[rev-vdW-DF2//r2SCAN+rVV10] Pt(111) (clean surface), reaction MoCl5 → MoCl4* + Cl* at a full inhibitor layer of acetic acid (bound by AcOH → C2H3O2* + ½ H2; 7.2 per nm²), less one molecule per cell,, 1.67 nm² cell (remark: not checked against measurements; the adsorbed precursor is ionized, so this holds only at about one per cell; the inhibitors move aside, over an unknown barrier): activation energy from the adsorbed state = 1.72 eV
[r2SCAN+rVV10] bare Ru(0001), reaction AlMe2(OiPr) → AlMe(OiPr)* + Me* (dissociative adsorption), 1.01 nm² cell (remark: this method missed its lab check on barriers; no saddle was found): activation energy relative to the initial point of the path = 0.00 eV
[r2SCAN+rVV10] clean (001) surface of silicon with 2×1 periodicity, reaction SiH3CH3(g) → SiH2CH3* + H* (dissociative adsorption; SiH2CH3 goes to the As atom and H to the Si atom) at the two atoms of one dimer (bare Si and bare As), 2.36 nm² cell (remark: this method missed its lab check on barriers): activation barrier relative to the adsorbed state = 0.66 eV, transition state energy with respect to the isolated reactants = 0.12 eV, reverse barrier height E_b,rev = 1.51 eV
[RPBE//r2SCAN+rVV10] clean Si(001)-2×1, reaction SiH2Cl2(g) → SiHCl2* + H* (dissociative adsorption; SiHCl2 goes to the Sn atom and H to the Si atom) at the two atoms of one dimer (bare Si and bare Sn), 2.36 nm² cell (remark: r2SCAN+rVV10 missed its lab check on barriers; the saddle covers only part of the step): activation barrier relative to the adsorbed state = 0.28 eV, transition state energy with respect to the isolated reactants = 0.44 eV
[rev-vdW-DF2//r2SCAN+rVV10] OH- and NH-terminated β-Si₃N₄(0001) (6.0 OH/nm², 6.0 NH/nm²), reaction O-H* + RuCp2 → O-Ru(C5H5)* + CpH (RuCp2 = bis(cyclopentadienyl)ruthenium), 1.50 nm² cell (remark: r2SCAN+rVV10 missed its lab check on barriers; the slab has a lower form): activation energy from the adsorbed state = 1.70 eV, TS energy relative to separated reactants = 1.15 eV
[rev-vdW-DF2//r2SCAN+rVV10] amorphous Al2O3 with 7.2 OH per nm², reaction O-H* + Ru(EtCp)2 → O-Ru(EtCp)* + EtCpH (Ru(EtCp)2 = bis(ethylcyclopentadienyl)ruthenium) at a full inhibitor layer of aniline (bound by aniline + OH* → C6H6N* + H2O; 4.5 per nm²), less one molecule per cell,, 1.11 nm² cell (remark: not checked against measurements; a surface atom is drawn up, over an unknown barrier; crowded by its periodic images; from a constrained structure, not a true saddle; one patch of a glass that a learned potential made; the slab has a lower form): activation energy from the adsorbed state = 4.58 eV
[RPBE//r2SCAN+rVV10] Si(001) 2×1 surface, H-terminated away from the reaction site, with one Ge atom immediately beneath the site, reaction SiH2Cl2(g) → SiH2Cl* + Cl* (dissociative adsorption) at the two atoms of one dimer (bare Si and bare Si), 2.36 nm² cell (remark: r2SCAN+rVV10 missed its lab check on barriers): activation barrier relative to the adsorbed state = 0.07 eV, transition state energy with respect to the isolated reactants = 0.20 eV, reverse barrier height E_b,rev = 1.85 eV, overall barrier height, largest energy difference between any state and a later, higher one = 0.20 eV
[HSE06-D3(BJ)//r2SCAN+rVV10 with a CCSD(T) cluster correction] SiO₂ (amorphous, Si-CH₃ coverage 4.1 nm⁻²), etch step (*O)2Si(CH3)2 + H2O(g) → (*O)2Si(CH3)(OH) + CH4(g) (H2O replacing CH3), at the Si that starts bonded to O at 1.64, O at 1.65, C at 1.84 and C at 1.85 Å, whose 1.85 Å bond breaks, 1.45 nm² cell (remark: r2SCAN+rVV10 missed its lab check on barriers; may include the release of crowding strain; one patch of a glass that a learned potential made; one site of one small amorphous model): activation barrier relative to the adsorbed reactants = 2.47 eV, barrier height relative to the separated reactants = 2.15 eV, E(TS) − E(adsorbed products) = 3.62 eV